Formula; Symmetry; Case; Functional; Remark; Calculated bandgap energy [eV]; lab value
Hg1 S2 Se2 Zn3; R3m; biaxially strained by +2% in the (0001) plane, cell otherwise fixed; mBJ; -; 1.4; -
stannite-type Cu₂HgSnSe₄; -; biaxially strained by +2% in the (001) plane, cell otherwise fixed; r2SCAN+D3(BJ); -; 0.0; unstrained Cu2HgSnSe4 (stannite, I-42m): band gap 0.17 eV (300 K, direct)
Ba1 Pb2 Rb2 Te4; C2/m; -; HSE06; -; 1.3; -
F2 O2 Pd1; P1̄; at a pressure of 1 GPa; MS1; -; 1.5; -
Pd3 Se4; C2/m; -1.5% uniaxial strain parallel to [100]; HSE06; -; 0.0; -
SrZn2PbTe4; P2/m; -; HSE12s; doubtful: so small a gap may close between the k-points; 0.0; -
N3 O1 Ta1 Y2; Immm; using the La₂TaN₃O cell parameters; r2SCAN; -; 0.8; -
Fe3 Mn1 Ni1 Pt1; Pmm2; at a pressure of 5 GPa; HSE06; -; 0.0; -
Co1 Mo5 Nb2; Pmmm; -; HSE06; -; 0.0; -
Al1 Ge1 Ta4; I422; -; HSE06; -; 0.0; -
Ba1 Ga1 Pd2; R3̄m; (0001) in-plane biaxial strain of -1.5%; MS2; -; 0.0; -
Bi₂Se₃ (bismuth selenide); P31c; -; HSE06; -; 1.3; Bi2Se3 (tetradymite, R-3m): band gap 0.27 eV (298 K)
Mo2NiPt; Pmm2; at 6 GPa; HSE06; -; 0.0; -
Y2TaNbN4O2; Pm; -; B3LYP; -; 3.8; -
Cr1 La2 Mg1 O6; R3̄; -; AM05; -; 0.0; -
RuO₂ (ruthenium dioxide); C2/m; (001) in-plane biaxial strain of +0.5%; PBEsol; -; 0.0; unstrained RuO2 (rutile, P42/mnm): band gap 0 eV (metallic, no gap)
B2 La1 V2; I4/mmm; -; HSE06; -; 0.0; -
Ni1 O8 Ta3; Cm; -; MS0; -; 0.0; -
C4 Cl6; C2/m; at a pressure of 6 GPa; HSE06+D3; -; 4.9; -
MnPt3Pd; Imm2; -; r2SCAN; not the ground state; 0.0; -
As3 Be4 Cs1; P4/mmm; -; HSE06; -; 1.2; -
Ca2 O4 V1; I4/mmm; -; HSE06; -; 0.0; -
S2 Se3 Te3 Ti4; Pm; using the W₄S₂Te₃Se₃ cell parameters; r2SCAN; -; 0.0; -
Co8 In1 Zr3; P3m1; FM ordering; HSE06; -; 0.0; -
Cs2 I6 U1; Fm3̄m; -; LDA+U; doubtful; 0.0; -
AuCu3Sn4; P-3m1; +1% uniaxial strain along [11-20], other dimensions held; PBEsol; -; 0.0; -
In2 Sn1; Fm3̄m; using the In₂Pb cell parameters; PBEsol; -; 0.0; -
Fe1 Mn1 Zn2; I4/mmm; at a pressure of 3 GPa; HISS; -; 0.0; -
Sr2IrPtSi2; P-4m2; -; rSCAN; -; 0.0; -
Au1 S2 Sr1; R3̄m; -; PBEsol; -; 0.0; -
As2 Co6 Sr1; P4/mmm; -; PBEsol+DMFT; -; 0.0; -
Mn1 Sb4 Se8; R3̄m; -; TASK; -; 0.0; -